YCoS3 in No. 62; DFT-r2SCAN; stiffness matrix element C44 65.1 GPa; stiffness matrix element C55 56.5 GPa; stiffness matrix element C66 84.2 GPa
RhGaGe in Ima2; DFT-r2SCAN; ratio of absorption cross-section to particle volume for a small sphere suspended in water at wavelengths of 400 to 700 nm 17 μm²/μm³; ratio of absorption cross-section to particle volume for a small sphere suspended in water at wavelengths of 700 to 1350 nm 4.9 μm²/μm³